Computed values

Within optB88-vdW//rev-vdW-DF2, NH3* dissociation to NH2* and H* on Ru(0001) with 1.9 preadsorbed methylcyclopentadienyl groups per nm² (1.59 nm² cell) (remark: the same calculation in rev-vdW-DF2 missed its lab check on clean surfaces' barriers; the clean surface's cell may differ in width) is found to have a TS energy shift, covered minus clean surface, gas-referenced of 0.14 eV.